Simulation summary

| Crystal | Symmetry | System | Method | Remark | Result |
|---|---|---|---|---|---|
| cleavage of free Zr(O)H⁺ into ZrO and H with the charge retained on the H fragment | - | - | ωB97M-V//ωB97X-D3(BJ) | not checked against measurements; a ground state's spin is unsure; spin-contaminated | reaction energy for dissociation at 0 K 9.29 eV |
| fourth intermediate in the aqueous cleavage of the Si-N bond of Si(NH2)2F-NH2 (a cluster model of silicon nitride) by acid hydrolysis with H3O⁺ | - | 3 further explicit waters, etchant at 1 mol/L, associative path; at this point: adduct | ωB97M-V/SMD//B3LYP-D4 | - | bond order (Wiberg) of the Si–N linkage to the departing fragment 0.47; IAO net charge q(Si) of the central atom 1.85 e; q_IAO(leaving N) -0.77 e; Si-O Wiberg bond order (new bond) 0.77 |
| In-Ga-Zn oxide (amorphous, 3:2:1 metal atomic ratio) | - | In atom (neighbours O at 2.09, 2.13, 2.15, 2.18 and 2.19 Å; nearest metal In at 3.24 Å; 2.34 Å from the defect) at an O vacancy (charge +1; the missing O was bonded to 3 In; nearest metals In at 2.1 Å, In at 2.2 Å, In at 2.3 Å, Ga at 3.0 Å and Ga at 3.4 Å) | HSE06 on r2SCAN geometries | a learned potential made the glass; it may ionize in a larger cell; this form is never the stable one in HSE06 | local s spin magnetization inside the PAW sphere 0.006 electrons; spin-up minus spin-down p occupancy of the atom's PAW sphere 0.005 electrons; local d spin magnetization in the PAW sphere 0.003 electrons |
| MoHCp2 adsorbed on Mo(110) | - | - | rev-vdW-DF2 | - | shortest bond between an Mo atom of the adsorbate and an Mo atom of the surface 2.60 Å; shortest C-Mo distance (adsorbate C, surface Mo) 2.17 Å; shortest H-Mo distance (adsorbate H, surface Mo) 1.89 Å; longest Mo–C bond in the adsorbed species 2.44 Å; longest carbon-carbon bond length in the adsorbate 1.49 Å; longest Mo–H bond in the adsorbed species 2.12 Å |
| the reaction HCHO* → HCO* + H* on Si-terminated tetragonal WSi2(112) | - | - | harmonic transition-state theory on rev-vdW-DF2 | this method missed its lab check on barriers | log10(k1/s⁻¹), forward step, T = 200 °C 2.5; log10(k1/s⁻¹), forward step, T = 300 °C 4.3; log10(k1/s⁻¹), forward step, T = 400 °C 5.6; base-10 logarithm of the per-site reverse rate constant in s⁻¹ at 300 °C and unit coverages 5.1; log10 of the probability of reaction per surface impingement from the gas at 300 °C 0.0 |
| CuAu-type InGaAs2 | - | oxygen replacing arsenic (OAs), In and Ga in alternate (001) planes (the real alloy is mostly random), charge +1, atom: As with 2 Ga at 2.41 to 2.49 Å and 2 In at 2.64 to 2.66 Å, 4.6 Å from the defect | DFT (r2SCAN) | - | ground-state Bader charge of As -0.69 e; Δq_Bader(As) relative to the pristine bulk 0.00 e |
| the aqueous reaction HF + SiH2(NH2)(NHSiH3) → SiH2F(NH2) + SiH3(NH2) | - | undissociated molecules at 1 mol/L in pure water, no explicit solvent | DLPNO-CCSD(T)/CBS//B3LYP-D4 plus ωB97M-V/SMD solvation | checked against only a few measurements; the continuum hydrates HF too weakly | ΔG_rxn at 25 °C -76.8 kJ mol⁻¹ |
| a-SiO2 (4.1 OH/nm²) | - | C atom (in a molecule with no bond to the surface; bonded to O and Co; one of 6 alike) of intact adsorbed dicobalt hexacarbonyl tert-butylacetylene, coverage = 0.69/nm2 | HSE06 ΔSCF on r2SCAN+rVV10 geometries | its lab check passed, but had no case like this; one small patch, and a learned potential made the glass; the surface is metastable, as it has a lower form; less sure, as electrons probably drifted into a level that the hole pulls down | C 1s BE (vs. E_vac of the adsorbate-free surface, one-point calibration to experiment) 293.04 eV |
| the gas-phase ion-pair formation e⁻ + SeH(NMe2) → Se(NMe2)⁺ + H⁻ + e⁻ | - | - | PBE0-D3(BJ)//ωB97X-D3(BJ) | not checked against measurements | thermodynamic threshold (T = 0 K) 9.83 eV |
| an isolated pair of neutral Ti and Cd atoms | - | lowest electronic state found, classical scattering by the repulsive part of the potential, by centre-of-mass energy | scalar-relativistic r2SCAN | not checked against measurements | transport cross section at 100 eV 4.29 Å²; transport cross section at 300 eV 2.58 Å²; transport cross section at 1000 eV 1.39 Å²; transport cross section at 3000 eV 0.718 Å² |
| heavily boron-doped Si3Ge (P-4m2) with 4.17% silicon-site substitution (1.5×10²¹ cm⁻³) | - | ordered alloy, periodic array of neutral dopants, site beside 4 Si, at the undoped r2SCAN lattice, site symmetry -42m, no spin-orbit coupling | TASK on r2SCAN geometries | not checked against measurements; another form is close in energy, and other methods may prefer it | host-core-aligned shift of the valence band maximum (VBM) with doping 0.159 eV; spectral weight retained by the valence band edge 99 %; B character of the VBM 3.6 %; shift of the conduction band minimum on doping, referenced to the host atomic cores 0.051 eV; Bloch spectral weight of the CB edge 99 %; B character at the bottom of the conduction band 0.0 % |
| Al | Fm-3m | free-standing 3.91 nm thick (111) film, 17 atomic layers | PBEsol on rescaled r2SCAN geometries | - | g(EF), electronic density of states per atom at the Fermi level 0.401 states/(eV atom) |
| Ti(OMe)4 adsorbed on bare Co(0001) | - | not dissociated, surface concentration 0.68E14 cm-2 | r2SCAN+rVV10 | - | q_ads (Bader, net) -0.45 e; Δφ upon adsorption -1.05 eV; adsorbate magnetic moment, Hirshfeld spin analysis, magnitude 0.31 μ_B |
| SiCl3CH3(a) → SiCl2CH3(a) + Cl(a) on the Si-terminated (110) face of Mo3Si | - | - | RPBE//rev-vdW-DF2 | the reactant is unbound in this method, so this means little | activation barrier relative to the adsorbed reactant 0.71 eV |
| H adatom on clean α-MoO3(010) | - | adsorbate loading of 0.77 per nm² | HSE06-D3//r2SCAN+rVV10 | not checked against measurements | ΔE_ads (negative means binding) -3.01 eV; binding energy relative to ½ H2 (negative = more stable than ½ H2) -0.74 eV |
| intermediate in the aqueous cleavage of the Si-C bond of Si(OH)3-CH2SiH3 (a cluster model of SiC or SiCO) by OH⁻ | - | 4 further explicit waters, etchant at 1 mol/L, associative path; at this point: adduct | B3LYP-D4/C-PCM | - | Si–C(leaving group) distance 1.893 Å |